Relaxed structures from a DFT study of COOH adsorbed on Rh(111) precovered with 1.9 (MeCp) per nm²

They can include metastable forms and reference structures, such as a clean host or a free molecule. Learned potentials proposed many of the starting structures, and made any amorphous part.

A slab (C19H22O2Rh100), relaxed in rev-vdW-DF2 with the first 50 atoms held:
143
Lattice="13.4753 0 0 -6.7377 11.67 0 0 0 25" pbc="T T F"
Rh 0 1.556 6
Rh 2.695 1.556 6
Rh 5.39 1.556 6
Rh 8.085 1.556 6
Rh 10.78 1.556 6
Rh -1.347 3.89 6
Rh 1.348 3.89 6
Rh 4.043 3.89 6
Rh 6.738 3.89 6
Rh 9.433 3.89 6
Rh -2.695 6.224 6
Rh 0 6.224 6
Rh 2.695 6.224 6
Rh 5.39 6.224 6
Rh 8.085 6.224 6
Rh -4.043 8.558 6
Rh -1.347 8.558 6
Rh 1.348 8.558 6
Rh 4.043 8.558 6
Rh 6.738 8.558 6
Rh -5.39 10.892 6
Rh -2.695 10.892 6
Rh 0 10.892 6
Rh 2.695 10.892 6
Rh 5.39 10.892 6
Rh 1.348 0.778 8.2
Rh 4.043 0.778 8.2
Rh 6.738 0.778 8.2
Rh 9.433 0.778 8.2
Rh 12.128 0.778 8.2
Rh 0 3.112 8.2
Rh 2.695 3.112 8.2
Rh 5.39 3.112 8.2
Rh 8.085 3.112 8.2
Rh 10.78 3.112 8.2
Rh -1.347 5.446 8.2
Rh 1.348 5.446 8.2
Rh 4.043 5.446 8.2
Rh 6.738 5.446 8.2
Rh 9.433 5.446 8.2
Rh -2.695 7.78 8.2
Rh 0 7.78 8.2
Rh 2.695 7.78 8.2
Rh 5.39 7.78 8.2
Rh 8.085 7.78 8.2
Rh -4.043 10.114 8.2
Rh -1.347 10.114 8.2
Rh 1.348 10.114 8.2
Rh 4.043 10.114 8.2
Rh 6.738 10.114 8.2
Rh 8.092 0.001 10.37
Rh 10.773 0.003 10.372
Rh -1.343 2.34 10.382
Rh 1.353 2.325 10.357
Rh 4.037 2.326 10.359
Rh 6.735 2.335 10.37
Rh 9.432 2.343 10.366
Rh -0.014 4.664 10.369
Rh 2.695 4.677 10.353
Rh 5.394 4.664 10.355
Rh 8.091 4.662 10.374
Rh 10.779 4.666 10.379
Rh -4.027 6.998 10.375
Rh -1.36 7.001 10.368
Rh 1.341 7.013 10.373
Rh 4.057 7.006 10.401
Rh 6.736 7 10.367
Rh -5.393 9.349 10.376
Rh 0.009 9.33 10.369
Rh 2.696 9.336 10.378
Rh 5.372 9.328 10.374
Rh -2.693 9.354 10.371
Rh -4.04 11.667 10.368
Rh -1.348 11.664 10.378
Rh 6.742 11.658 10.371
Rh 10.772 1.536 12.515
Rh -0.011 1.562 12.505
Rh 5.412 1.566 12.511
Rh 8.084 1.565 12.535
Rh 1.358 3.886 12.505
Rh 4.008 3.883 12.505
Rh 0.004 6.229 12.501
Rh 2.684 6.195 12.504
Rh 8.085 6.252 12.491
Rh -4.04 8.55 12.502
Rh -1.352 8.561 12.508
Rh 6.734 8.556 12.512
Rh -0.01 10.903 12.509
Rh 5.401 10.898 12.505
Rh 2.697 1.574 12.601
Rh 6.718 3.896 12.645
Rh 9.425 3.887 12.619
Rh 5.398 6.224 12.584
Rh 2.698 10.913 12.634
Rh -1.335 3.873 12.685
Rh -2.704 6.24 12.734
Rh 1.324 8.557 12.681
Rh 4.048 8.563 12.726
Rh -5.4 10.889 12.705
Rh -2.68 10.899 12.697
C 6.226 4.446 14.454
C 1.532 0.169 14.684
C 3.888 0.17 14.68
C 2.709 1.075 14.658
C 11.303 3.579 14.688
C 9.958 4.192 14.653
C -1.18 4.62 14.713
O 5.698 5.561 14.695
C -1.891 5.914 14.736
C 1.874 8.04 14.709
C 3.349 7.999 14.732
C 1.473 9.422 14.686
C 2.681 10.275 14.655
C -4.767 10.47 14.732
C -3.288 10.472 14.729
C 10.165 5.662 14.761
C 3.843 9.351 14.763
H 0.511 9.789 15.048
H 0.57 0.515 15.07
H 4.855 0.513 15.057
H 11.47 2.563 15.052
H 6.822 2.816 15.14
H -0.169 4.504 15.106
H 8.156 6.45 15.063
H -1.436 6.818 15.149
H 3.907 7.144 15.123
H 1.267 7.221 15.098
H -2.701 9.652 15.149
H 5.5 10.707 15.085
H 9.148 3.737 15.234
H -5.347 9.649 15.155
H 2.693 11.211 15.229
H 1.817 2.918 15.366
H 3.596 2.925 15.376
H -4.003 7.59 15.445
H 5.872 8.987 15.404
C 2.708 2.297 15.549
O 6.452 3.644 15.523
C 9.175 6.532 15.481
C 5.094 9.76 15.484
H 9.116 6.22 16.541
H 2.706 1.993 16.614
H 4.866 9.919 16.556

A slab (C19H22O2Rh100), relaxed in rev-vdW-DF2 with the first 50 atoms held:
143
Lattice="13.4753 0 0 -6.7377 11.67 0 0 0 25" pbc="T T F"
Rh 0 1.556 6
Rh 2.695 1.556 6
Rh 5.39 1.556 6
Rh 8.085 1.556 6
Rh 10.78 1.556 6
Rh -1.347 3.89 6
Rh 1.348 3.89 6
Rh 4.043 3.89 6
Rh 6.738 3.89 6
Rh 9.433 3.89 6
Rh -2.695 6.224 6
Rh 0 6.224 6
Rh 2.695 6.224 6
Rh 5.39 6.224 6
Rh 8.085 6.224 6
Rh -4.043 8.558 6
Rh -1.347 8.558 6
Rh 1.348 8.558 6
Rh 4.043 8.558 6
Rh 6.738 8.558 6
Rh -5.39 10.892 6
Rh -2.695 10.892 6
Rh 0 10.892 6
Rh 2.695 10.892 6
Rh 5.39 10.892 6
Rh 1.348 0.778 8.2
Rh 4.043 0.778 8.2
Rh 6.738 0.778 8.2
Rh 9.433 0.778 8.2
Rh 12.128 0.778 8.2
Rh 0 3.112 8.2
Rh 2.695 3.112 8.2
Rh 5.39 3.112 8.2
Rh 8.085 3.112 8.2
Rh 10.78 3.112 8.2
Rh -1.347 5.446 8.2
Rh 1.348 5.446 8.2
Rh 4.043 5.446 8.2
Rh 6.738 5.446 8.2
Rh 9.433 5.446 8.2
Rh -2.695 7.78 8.2
Rh 0 7.78 8.2
Rh 2.695 7.78 8.2
Rh 5.39 7.78 8.2
Rh 8.085 7.78 8.2
Rh -4.043 10.114 8.2
Rh -1.347 10.114 8.2
Rh 1.348 10.114 8.2
Rh 4.043 10.114 8.2
Rh 6.738 10.114 8.2
Rh 5.395 0.005 10.377
Rh 8.091 0.002 10.375
Rh 1.343 2.329 10.357
Rh 4.059 2.319 10.366
Rh 6.74 2.334 10.376
Rh 9.426 2.338 10.368
Rh 12.128 2.327 10.37
Rh -0.003 4.671 10.351
Rh 2.702 4.669 10.361
Rh 5.41 4.662 10.368
Rh 8.079 4.668 10.395
Rh 10.773 4.675 10.387
Rh -4.042 7.001 10.375
Rh -1.363 6.996 10.37
Rh 1.343 7.019 10.374
Rh 4.048 7.017 10.378
Rh 6.75 7 10.356
Rh -5.378 9.345 10.406
Rh -2.706 9.327 10.375
Rh 0.006 9.33 10.381
Rh 2.696 9.334 10.372
Rh 5.386 9.325 10.381
Rh -4.049 11.663 10.359
Rh 4.033 11.665 10.358
Rh 6.725 11.666 10.36
Rh 2.703 1.57 12.495
Rh 10.785 1.557 12.524
Rh -1.322 3.877 12.535
Rh 1.345 3.895 12.525
Rh 4.017 3.907 12.497
Rh 9.463 3.874 12.505
Rh -0.001 6.2 12.519
Rh 2.684 6.187 12.504
Rh 5.399 6.224 12.505
Rh -1.331 8.556 12.502
Rh 6.722 8.559 12.507
Rh -2.704 10.902 12.509
Rh -0.03 10.873 12.499
Rh 5.384 10.891 12.496
Rh 8.096 1.552 12.59
Rh 8.077 6.232 12.593
Rh -5.391 10.904 12.586
Rh 2.706 10.898 12.59
Rh 0.008 1.546 12.665
Rh 5.371 1.54 12.72
Rh 6.727 3.893 12.709
Rh -2.679 6.217 12.718
Rh 1.342 8.544 12.713
Rh 4.059 8.537 12.72
Rh -4.035 8.579 12.715
C 0.367 0.906 14.477
C 7.603 1.797 14.626
C 8.549 6.513 14.632
C 2.724 10.355 14.628
C 6.246 1.213 14.7
C 7.411 3.26 14.689
C 6.005 3.548 14.739
C 9.925 5.963 14.702
C -2.616 7.053 14.744
C 8.702 7.98 14.699
C 1.992 8.099 14.741
C 1.544 9.464 14.696
C 3.904 9.468 14.703
O -5.76 11.495 14.689
C 5.263 2.263 14.781
C 3.478 8.095 14.779
C -3.378 8.326 14.779
H 6.065 0.207 15.085
H 8.186 3.917 15.08
H 10.146 4.966 15.091
H 7.909 8.641 15.06
H -1.866 9.831 15.146
H 0.58 9.8 15.081
H 4.868 9.82 15.081
H 8.424 1.348 15.194
H -0.472 2.397 15.223
H 3.231 2.911 15.183
H 5.578 4.459 15.164
H 3.881 6.017 15.217
H 7.736 6.039 15.194
H -1.609 6.98 15.163
H 1.415 7.272 15.161
H 2.738 11.296 15.187
H 5.307 7.087 15.343
H 3.49 1.159 15.363
H -3.547 10.384 15.411
C 3.953 2.145 15.512
C 4.223 7.019 15.522
C -2.861 9.531 15.516
O -0.027 1.592 15.57
H 4.121 2.283 16.597
H 4.044 7.126 16.608
H -2.768 9.295 16.593

A slab (C19H22O2Rh100), relaxed in rev-vdW-DF2 with the first 50 atoms held:
143
Lattice="13.4753 0 0 -6.7377 11.67 0 0 0 25" pbc="T T F"
Rh 0 1.556 6
Rh 2.695 1.556 6
Rh 5.39 1.556 6
Rh 8.085 1.556 6
Rh 10.78 1.556 6
Rh -1.347 3.89 6
Rh 1.348 3.89 6
Rh 4.043 3.89 6
Rh 6.738 3.89 6
Rh 9.433 3.89 6
Rh -2.695 6.224 6
Rh 0 6.224 6
Rh 2.695 6.224 6
Rh 5.39 6.224 6
Rh 8.085 6.224 6
Rh -4.043 8.558 6
Rh -1.347 8.558 6
Rh 1.348 8.558 6
Rh 4.043 8.558 6
Rh 6.738 8.558 6
Rh -5.39 10.892 6
Rh -2.695 10.892 6
Rh 0 10.892 6
Rh 2.695 10.892 6
Rh 5.39 10.892 6
Rh 1.348 0.778 8.2
Rh 4.043 0.778 8.2
Rh 6.738 0.778 8.2
Rh 9.433 0.778 8.2
Rh 12.128 0.778 8.2
Rh 0 3.112 8.2
Rh 2.695 3.112 8.2
Rh 5.39 3.112 8.2
Rh 8.085 3.112 8.2
Rh 10.78 3.112 8.2
Rh -1.347 5.446 8.2
Rh 1.348 5.446 8.2
Rh 4.043 5.446 8.2
Rh 6.738 5.446 8.2
Rh 9.433 5.446 8.2
Rh -2.695 7.78 8.2
Rh 0 7.78 8.2
Rh 2.695 7.78 8.2
Rh 5.39 7.78 8.2
Rh 8.085 7.78 8.2
Rh -4.043 10.114 8.2
Rh -1.347 10.114 8.2
Rh 1.348 10.114 8.2
Rh 4.043 10.114 8.2
Rh 6.738 10.114 8.2
Rh -0.003 0.011 10.369
Rh -1.337 2.322 10.376
Rh 1.349 2.333 10.37
Rh 4.045 2.329 10.37
Rh 6.747 2.333 10.377
Rh 9.418 2.325 10.376
Rh -2.69 4.663 10.351
Rh 0.02 4.66 10.379
Rh 2.684 4.662 10.373
Rh 5.379 4.678 10.383
Rh 8.079 4.673 10.356
Rh -1.346 7.004 10.364
Rh 1.351 7.012 10.358
Rh 4.058 6.992 10.379
Rh 6.732 7.003 10.371
Rh 9.422 7.001 10.354
Rh -2.699 9.329 10.352
Rh -0.008 9.345 10.38
Rh 2.698 9.349 10.387
Rh 5.402 9.329 10.37
Rh 8.073 9.34 10.374
Rh -4.029 11.669 10.395
Rh -1.351 11.661 10.385
Rh 1.344 11.667 10.371
Rh 4.032 11.663 10.369
Rh 5.375 1.58 12.513
Rh 10.796 1.567 12.501
Rh -1.376 3.908 12.502
Rh 4.048 3.911 12.515
Rh 6.732 3.881 12.51
Rh 9.437 3.911 12.508
Rh -2.694 6.207 12.513
Rh -0.004 6.244 12.526
Rh 2.679 6.227 12.519
Rh 1.347 8.529 12.519
Rh -4.054 8.553 12.488
Rh 4.024 8.568 12.507
Rh -5.41 10.881 12.502
Rh 5.386 10.893 12.508
Rh 2.703 1.561 12.571
Rh 8.098 6.216 12.583
Rh -1.37 8.56 12.645
Rh -2.701 10.89 12.59
Rh 0.013 10.899 12.586
Rh -0.014 1.554 12.706
Rh 8.088 1.592 12.716
Rh 1.338 3.908 12.742
Rh 5.376 6.222 12.75
Rh 6.733 8.57 12.702
Rh 2.706 10.898 12.707
C -2.015 9.039 14.432
C 2.269 1.739 14.619
C 7.68 6.513 14.626
C 0.499 11.163 14.633
C 9.534 0.079 14.732
C 7.357 0.959 14.697
C 0.899 1.186 14.68
C -0.04 2.273 14.749
C 2.116 3.203 14.707
C 6.328 5.923 14.72
C 7.486 7.979 14.683
C 6.077 8.258 14.745
O -2.578 10.143 14.664
C 1.881 10.64 14.702
C 8.745 1.339 14.771
C 0.719 3.55 14.8
C 5.341 6.969 14.803
H 0.698 0.175 15.039
H 8.265 8.655 15.043
H 10.545 0.028 15.142
H 3.09 1.23 15.137
H 6.545 1.59 15.069
H 10.202 2.914 15.134
H 2.918 3.841 15.083
H 6.159 4.913 15.101
H -1.41 7.422 15.145
H 2.104 9.647 15.097
H -1.038 2.194 15.184
H 8.519 6.055 15.162
H 3.296 7.569 15.204
H 5.649 9.172 15.165
H -0.301 10.672 15.192
H -0.844 4.962 15.276
H 8.513 3.379 15.436
H 0.808 5.62 15.429
C 9.234 2.551 15.518
H 3.626 5.848 15.491
O -1.836 8.232 15.504
C 0.189 4.724 15.579
C 4.052 6.857 15.571
H 9.358 2.305 16.589
H 4.236 7.07 16.641
H 0.18 4.482 16.659

A slab (C19H22O2Rh100), relaxed in rev-vdW-DF2 with the first 50 atoms held:
143
Lattice="13.4753 0 0 -6.7377 11.67 0 0 0 25" pbc="T T F"
Rh 0 1.556 6
Rh 2.695 1.556 6
Rh 5.39 1.556 6
Rh 8.085 1.556 6
Rh 10.78 1.556 6
Rh -1.347 3.89 6
Rh 1.348 3.89 6
Rh 4.043 3.89 6
Rh 6.738 3.89 6
Rh 9.433 3.89 6
Rh -2.695 6.224 6
Rh 0 6.224 6
Rh 2.695 6.224 6
Rh 5.39 6.224 6
Rh 8.085 6.224 6
Rh -4.043 8.558 6
Rh -1.347 8.558 6
Rh 1.348 8.558 6
Rh 4.043 8.558 6
Rh 6.738 8.558 6
Rh -5.39 10.892 6
Rh -2.695 10.892 6
Rh 0 10.892 6
Rh 2.695 10.892 6
Rh 5.39 10.892 6
Rh 1.348 0.778 8.2
Rh 4.043 0.778 8.2
Rh 6.738 0.778 8.2
Rh 9.433 0.778 8.2
Rh 12.128 0.778 8.2
Rh 0 3.112 8.2
Rh 2.695 3.112 8.2
Rh 5.39 3.112 8.2
Rh 8.085 3.112 8.2
Rh 10.78 3.112 8.2
Rh -1.347 5.446 8.2
Rh 1.348 5.446 8.2
Rh 4.043 5.446 8.2
Rh 6.738 5.446 8.2
Rh 9.433 5.446 8.2
Rh -2.695 7.78 8.2
Rh 0 7.78 8.2
Rh 2.695 7.78 8.2
Rh 5.39 7.78 8.2
Rh 8.085 7.78 8.2
Rh -4.043 10.114 8.2
Rh -1.347 10.114 8.2
Rh 1.348 10.114 8.2
Rh 4.043 10.114 8.2
Rh 6.738 10.114 8.2
Rh 8.084 0.006 10.366
Rh 10.78 0.021 10.373
Rh 1.352 2.334 10.356
Rh 4.043 2.332 10.358
Rh 6.742 2.332 10.365
Rh 9.434 2.337 10.373
Rh 12.116 2.331 10.371
Rh -0.004 4.665 10.355
Rh 2.708 4.673 10.385
Rh 5.379 4.67 10.419
Rh 8.092 4.667 10.364
Rh 10.767 4.673 10.374
Rh -4.044 7.015 10.365
Rh -1.348 7.016 10.372
Rh 1.361 6.999 10.36
Rh 4.046 7 10.375
Rh 6.725 6.996 10.37
Rh -5.383 9.326 10.377
Rh -2.693 9.337 10.377
Rh -0.008 9.323 10.385
Rh 2.706 9.339 10.368
Rh 5.379 9.334 10.372
Rh -6.73 11.667 10.355
Rh -4.035 11.666 10.376
Rh -1.353 11.662 10.361
Rh -0.001 1.549 12.52
Rh 5.415 1.536 12.507
Rh -1.322 3.908 12.505
Rh 1.316 3.906 12.514
Rh 6.737 3.897 12.508
Rh -2.688 6.221 12.503
Rh 0.015 6.219 12.511
Rh 8.083 6.228 12.502
Rh 1.341 8.56 12.503
Rh 6.748 8.574 12.505
Rh -5.418 10.913 12.517
Rh 0.019 10.907 12.507
Rh 2.699 10.887 12.498
Rh 5.402 10.918 12.515
Rh 8.083 1.548 12.626
Rh 2.686 1.564 12.615
Rh 4.053 3.848 12.584
Rh 2.69 6.225 12.629
Rh -2.683 10.896 12.612
Rh 10.787 1.557 12.738
Rh 9.429 3.917 12.679
Rh 5.399 6.217 12.707
Rh -4.06 8.558 12.686
Rh -1.326 8.56 12.736
Rh 4.04 8.587 12.683
C 2.932 2.175 14.45
C -2.705 10.287 14.649
C 8.601 1.888 14.652
C 10.902 2.454 14.741
O 3.686 3.141 14.71
C 8.73 3.361 14.679
C 10.126 3.71 14.709
C 4.593 5.994 14.714
C 3.204 6.534 14.679
C 5.534 7.078 14.719
C -3.495 8.046 14.713
C -2.019 8.018 14.74
C 3.375 8.01 14.675
C 4.775 8.343 14.702
C -3.907 9.424 14.684
C 9.982 1.347 14.769
C -1.536 9.375 14.763
H 7.926 4.008 15.038
H 1.727 0.905 15.097
H 11.915 2.409 15.148
H 10.527 4.646 15.101
H 4.802 5.006 15.119
H 6.548 7.012 15.117
H -4.1 7.226 15.107
H 2.592 8.664 15.064
H 5.186 9.272 15.098
H -4.872 9.779 15.05
H 0.123 10.741 15.061
H 2.904 10.905 15.091
H 7.795 1.415 15.227
H -1.461 7.174 15.152
H -2.696 11.222 15.222
H 1.17 6.409 15.412
H 4.568 11.449 15.439
C 10.246 0.064 15.501
O 2.322 1.578 15.501
H 2.052 4.86 15.451
H 0.482 9.037 15.454
C -0.296 9.812 15.489
C 2.152 5.944 15.594
H -0.542 10.014 16.549
H 9.973 0.182 16.567
H 2.429 6.122 16.651
